Formula	Method	Result
fourfold vacancy in polar HfO2 at Δμ(O) = −4 eV	our DFT code (r2SCAN, Freysoldt)	relaxation energy (1st e⁻) 1.16 eV; BE 0.000 eV
lone Ga in Y2O3 at Δμ(O) = −3 eV	HSE06 hybrid DFT	relaxation energy (1st e⁻) 1.69 eV; optical trap depth of the first electron 2.17 eV; effective electron correlation energy U -0.781 eV; BE 0.000 eV
3-fold coordinated VO with a neighboring Ge atom in ZrO2 for Δμ(O) = −3.9 eV	VASP (HSE06 single points, Freysoldt)	relaxation energy (1st e⁻) 1.63 eV; optical trap depth of the first electron 3.67 eV; effective electron correlation energy U -0.525 eV; BE 0.486 eV